Computed values

DD-PBE0 on HSE06 geometries run on monoclinic gallium oxide, Br on the O site (Br(O)), charge state +2, total spin 1/2, O site with CN = 3 (avg. O–Ga 1.91 Å), point group ≈ C1 (remark: this charge is never the stable one) finished: total bromine spin population = 0.24 electrons, total gallium spin population = 0.00 electrons, total oxygen spin population = 0.76 electrons